First-principles data

| Formula | Symmetry | Functional | Result | expt. |
|---|---|---|---|---|
| trigonal In3Ge2 | P-3m1 | r²SCAN | theoretical density 6.27 g/cc; atomisation energy per atom 2.98 eV/atom; electronic density of states at the Fermi level N(E_F) 0.26 per eV per atom | - |
| orthorhombic Ni3Fe3LiSiP3 | Amm2 | r²SCAN | theoretical density 5.98 g/cc; energy relative to competing phases 38 meV per atom; atomisation energy per atom 4.51 eV/atom; electronic density of states at the Fermi level N(E_F) 0.48 per eV per atom | - |
| orthorhombic Pt3NiMo2 | Pmma | r²SCAN | theoretical density 16.04 g/cc; atomisation energy per atom 5.80 eV/atom; electronic density of states at the Fermi level N(E_F) 0.643 per eV per atom | - |
| orthorhombic Pb5NiHo | Pmm2 | r²SCAN | theoretical density 11.02 g/cc; energy relative to competing phases 34 meV per atom; electronic density of states at the Fermi level N(E_F) 0.74 per eV per atom | - |
| monoclinic MnNiLa2O6 | C2 | r²SCAN+U | theoretical density 6.95 g/cc; energy relative to competing phases 31 meV per atom | - |
| orthorhombic Yb2La2Te5 | Pmc21 | r²SCAN+rVV10 | theoretical density 7.17 g/cc; energy relative to competing phases 13 meV per atom; atomisation energy per atom 4.68 eV/atom; electronic density of states at the Fermi level N(E_F) 0.40 per eV per atom | - |
| tetragonal Mn2BaPN | I4mm | r²SCAN | theoretical density 5.44 g/cc; atomisation energy per atom 4.13 eV/atom | - |
| hexagonal AlPtY | P-6m2 | r²SCAN | theoretical density 8.36 g/cc; energy relative to competing phases 145 meV per atom; atomisation energy per atom 5.56 eV/atom; electronic density of states at the Fermi level N(E_F) 0.66 per eV per atom | - |
| Ti4Co6Rh2In3Ga | R-3m | r²SCAN | theoretical density 8.56 g/cc; energy relative to competing phases 23 meV per atom; atomisation energy per atom 4.68 eV/atom; electronic density of states at the Fermi level N(E_F) 0.33 per eV per atom | - |
| triclinic GaIn2Hf3 | P-1 | r²SCAN | theoretical density 11.07 g/cc; energy relative to competing phases 14 meV per atom; atomisation energy per atom 4.81 eV/atom; electronic density of states at the Fermi level N(E_F) 0.48 per eV per atom | - |
| tetragonal Be4W5B4 | I4/mmm | r²SCAN | theoretical density 12.78 g/cc; atomisation energy per atom 6.31 eV/atom; electronic density of states at the Fermi level N(E_F) 0.308 per eV per atom | - |
| tetragonal AlIn4N5 | I-4m2 | r²SCAN | theoretical density 6.33 g/cc; energy relative to competing phases 288 meV per atom; atomisation energy per atom 3.83 eV/atom; electronic density of states at the Fermi level N(E_F) 0.03 per eV per atom | - |
| rhombohedral NiHgO2 | R-3m | r²SCAN+U | theoretical density 9.34 g/cc; energy relative to competing phases 12 meV per atom | - |
| rhombohedral Ag4P3 | R32 | r²SCAN+rVV10 | theoretical density 7.11 g/cc; energy relative to competing phases 178 meV per atom; atomisation energy per atom 3.18 eV/atom; electronic density of states at the Fermi level N(E_F) 0.27 per eV per atom | - |
| BN | P63/mmc | r²SCAN | theoretical density 2.21 g/cc; energy relative to competing phases -1220 meV per atom; atomisation energy per atom 6.87 eV/atom | density 2.2 g/cm³ (hexagonal), cohesive energy 6.6 eV per atom (hexagonal) |
| In2Ga3N5 | P42/mmc | r²SCAN | theoretical density 6.40 g/cc; energy relative to competing phases 272 meV per atom; atomisation energy per atom 3.89 eV/atom | - |